Sn$_4$GePb$_3$ in Pmm2 by HSE03 => theoretical band-gap energy 0.00 eV
Ti$_2$VSiC$_4$ in P3m1, -1% uniaxial strain along [11-20] by HSE12s => theoretical band-gap energy 0.00 eV
MoKCs$_2$F$_6$ in Fm$\bar{3}$m by HSE06 => theoretical band-gap energy 4.14 eV
B$_5$N$_2$P$_2$As in Imm2 by HSE06 => theoretical band-gap energy 1.67 eV
PbSn$_4$Te$_5$ in I4 by PBEsol (remark: doubtful: the gap is so narrow that the bands may be crossed or inverted) => theoretical band-gap energy 0.04 eV
WCs$_2$O$_2$S$_2$ in C2/c by PBEsol => theoretical band-gap energy 2.70 eV
Sr2OIBr in #46, (100) biaxial strain, ε = -0.75% by r2SCAN => theoretical band-gap energy 4.15 eV
AuMoNb$_2$ in P4/mmm by HSE06 => theoretical band-gap energy 0.00 eV
HgZn$_2$Se$_2$Te in Cm, +0.75% shear strain between [100] and [010] by SOGGA => theoretical band-gap energy 0.00 eV
MoTiNb$_2$ in Cmm2, on the lattice of Nb2WMo by rev-vdW-DF2 => theoretical band-gap energy 0.00 eV
SnCd$_4$S$_5$ in I4/mmm by revTPSS => theoretical band-gap energy 0.00 eV
ordered Mg$_{0.6}$Zn$_{0.4}$O in I4/mmm, +3.6% shear strain between [001] and [100] by HSE06 => theoretical band-gap energy 4.00 eV
PtNa$_2$S$_2$ in Cmc2$_1$ by GW (G0W0@HSE06) => theoretical band-gap energy 2.89 eV
Ba2LaRuO6 in P-1, at 4 GPa by B3PW91 (remark: not the ground state) => theoretical band-gap energy 2.34 eV
In$_3$Y in I4/mmm by HSEsol => theoretical band-gap energy 0.00 eV; vs experimental value: In3Y (L1_2, Pm-3m): band gap 0 eV (a metal, no gap)
In$_2$SbSe in P4/mmm, on the lattice of In2SbTe by HSE06 => theoretical band-gap energy 0.00 eV